Fe2AsSe3 [Pm] by r2SCAN => resistivity times mean free path along worst axis 429 ×10⁻¹⁶ Ω m²
Ag₂Au₈Al intermetallic [C2/m] by r2SCAN => resistivity times mean free path along worst axis 13.7 ×10⁻¹⁶ Ω m²
MoRuP [Pnma] by r2SCAN => resistivity times mean free path along worst axis 42.7 ×10⁻¹⁶ Ω m²
lithium nickel platinum oxide Li₃Ni₂PtO₆ [C2/m] by r2SCAN+U => resistivity times mean free path along worst axis 41.1 ×10⁻¹⁶ Ω m², spin polarisation of current 100 %
MgPd₆Au₅ intermetallic [Cmmm] by r2SCAN => resistivity times mean free path along worst axis 16.0 ×10⁻¹⁶ Ω m²
Y₃Cu₄In₇ intermetallic [C2/m] by r2SCAN => resistivity times mean free path along worst axis 31.3 ×10⁻¹⁶ Ω m²
zirconium arsenide Zr₂As [Pnma] by r2SCAN => resistivity times mean free path along worst axis 27.6 ×10⁻¹⁶ Ω m²
LaRhCuSn₂ intermetallic [P4/nmm] by r2SCAN => resistivity times mean free path along worst axis 20.2 ×10⁻¹⁶ Ω m²
Rh₂PdPt intermetallic [P4mm] by r2SCAN => resistivity times mean free path along worst axis 6.61 ×10⁻¹⁶ Ω m²
Cu₂O₅As [Pnnm] by r2SCAN => resistivity times mean free path along worst axis 118 ×10⁻¹⁶ Ω m²
La4Sb2PTe [P2/m] by r2SCAN+rVV10 => resistivity times mean free path along worst axis 35.4 ×10⁻¹⁶ Ω m²
Ta₆MoOs intermetallic [I4/mmm] by r2SCAN => resistivity times mean free path along worst axis 14.0 ×10⁻¹⁶ Ω m²
Mg₄Au₅In intermetallic [P4/mmm] by r2SCAN => resistivity times mean free path along worst axis 12.8 ×10⁻¹⁶ Ω m²
CeRhSn [P-62m] by r2SCAN => resistivity times mean free path along worst axis 47.5 ×10⁻¹⁶ Ω m²
lanthanum nitride La₃N₂ [P3̄m1] by r2SCAN+rVV10 => resistivity times mean free path along worst axis 30.1 ×10⁻¹⁶ Ω m², spin polarisation of current -7 %
LaNi₂Rh₃ intermetallic [P6/mmm] by r2SCAN => resistivity times mean free path along worst axis 9.60 ×10⁻¹⁶ Ω m²